Calculated properties

crystal & space group & case & theory & result \\
\hline
Hf4Co7Ge6 & Im-3m & -4.5% (001) biaxial strain, out-of-plane dimension fixed & DFT-PBE & average nearest-neighbour interatomic distance 2.419 angstrom; shortest Ge–neighbor distance in the first coordination shell 2.334 angstrom; d_max from Ge to its first coordination shell 2.479 angstrom \\
Sn2GeTe3 & P-3m1 & +2% uniaxial deformation along [0001], cell otherwise fixed & DFT-PBE & average nearest-neighbour interatomic distance 3.131 angstrom; shortest Te–neighbor distance in the first coordination shell 3.057 angstrom; d_max from Te to its first coordination shell 3.212 angstrom \\
Hg3SeTe2 & P3m1 & at the lattice parameters of Cd3SeTe2 & DFT-PBE & average nearest-neighbour interatomic distance 2.775 angstrom; mean Hg-site bond distance (CN = 4) 2.807 angstrom \\
SnMgO2 & - & sheet, +1% biaxial strain in its plane & DFT (r2SCAN) & average nearest-neighbour interatomic distance 1.997 angstrom; thickness between the outermost atoms 6.716 angstrom; shortest O–neighbor distance in the first coordination shell 1.931 angstrom; d_max from O to its first coordination shell 2.846 angstrom \\
GeSb2Se2Te2 & - & sheet, biaxially strained in plane by +3.6% & DFT-PBEsol & average nearest-neighbour interatomic distance 2.872 angstrom; thickness between the outermost atoms 10.25 angstrom; shortest Ge–neighbor distance in the first coordination shell 2.677 angstrom; d_max from Ge to its first coordination shell 2.677 angstrom \\
GaAl2As3 & P3m1 & +1.5% biaxial strain in the (0001) plane, other dimensions held & DFT (r2SCAN) & average nearest-neighbour interatomic distance 2.471 angstrom; shortest As–neighbor distance in the first coordination shell 2.469 angstrom; d_max from As to its first coordination shell 2.489 angstrom \\
ZrWO5 & Pmc21 & at the lattice parameters of TiWO5 & rev-vdW-DF2 & average nearest-neighbour interatomic distance 1.862 angstrom; mean Zr-site bond distance (CN = 4) 1.975 angstrom \\
RuSi & P213 & at the lattice parameters of CoSi & DFT-PBE & average nearest-neighbour interatomic distance 2.294 angstrom; mean Ru-site bond distance (CN = 13) 2.534 angstrom \\
NaNdO2 & I41/amd & at the lattice parameters of NaGdO2 & DFT-PBE & average nearest-neighbour interatomic distance 2.356 angstrom; mean Nd-site bond distance (CN = 6) 2.361 angstrom \\
BaAl2Si2 & Pnma & -2.25% biaxial strain in the (001) plane, other dimensions held & DFT-PBE & average nearest-neighbour interatomic distance 2.651 angstrom; shortest Si–neighbor distance in the first coordination shell 2.478 angstrom; d_max from Si to its first coordination shell 2.551 angstrom \\
ZrTiO4 & Pmma & -4.5% biaxial strain in the (001) plane, other dimensions held & DFT-PBEsol & average nearest-neighbour interatomic distance 1.921 angstrom; shortest Zr–neighbor distance in the first coordination shell 1.949 angstrom; d_max from Zr to its first coordination shell 2.167 angstrom \\
TiBiRu2O6 & R3 & +3% biaxial strain in the (11-20) plane, other dimensions held & DFT-PBEsol & average nearest-neighbour interatomic distance 2.038 angstrom; shortest Bi–neighbor distance in the first coordination shell 2.243 angstrom; d_max from Bi to its first coordination shell 2.299 angstrom \\
K2SbNbO6 & Pmm2 & -3% (100) biaxial strain, out-of-plane dimension fixed & DFT-PBEsol & average nearest-neighbour interatomic distance 2.101 angstrom; shortest Nb–neighbor distance in the first coordination shell 1.924 angstrom; d_max from Nb to its first coordination shell 1.990 angstrom \\
InGa3O6 & R3 & -2.25% uniaxial deformation along [0001], cell otherwise fixed & DFT-PBEsol & average nearest-neighbour interatomic distance 1.945 angstrom; shortest O–neighbor distance in the first coordination shell 1.919 angstrom; d_max from O to its first coordination shell 2.259 angstrom \\
ZnIn2O4 & Fd-3m & at the lattice parameters of ZnGa2O4 & DFT-PBE & average nearest-neighbour interatomic distance 1.939 angstrom; mean In-site bond distance (CN = 6) 2.090 angstrom \\
Co2GeSi & P21 & -1.5% uniaxial deformation along [001], cell otherwise fixed & DFT-PBE & average nearest-neighbour interatomic distance 2.327 angstrom; shortest Co–neighbor distance in the first coordination shell 2.281 angstrom; d_max from Co to its first coordination shell 2.862 angstrom \\